Computed values

At the r²SCAN+U level, Li$_{2}$ZnW$_{2}$O$_{8}$ [P-1] shows an incompressibility of 116 GPa.